Computed values

non-crystalline In–Ga–Zn oxide with [In]:[Ga]:[Zn] = 4:1:1, O atom (bonded to 2 In and 2 Ga; 2.62 Å from the defect) at interstitial H (charge -1; as a hydroxyl; nearest metals Zn at 2.2 Å, In at 2.4 Å, In at 2.6 Å, Ga at 2.7 Å and Zn at 3.2 Å) by LAK on r2SCAN geometries (remark: such values missed their lab check; a learned potential made the glass; the structure isn't a minimum in HSE06; metals trap two of the electrons, and in HSE06 such forms are almost never as stable as charge +1; includes a lasting rearrangement of the glass; the sign means little, as η is near 1) -> quadrupole coupling C_Q of ¹⁷O -2.13 MHz